First-principles data

| Compound | Space group | System | Functional | Remark | Substitution energy [eV] |
|---|---|---|---|---|---|
| Ti₂Nb₂CN₃ | P4mm | P-on-N substitution (site 3 of 3), 1 in 12 | DFT-HSE06 | doubtful: the cell isn't fully relaxed | 3.61 |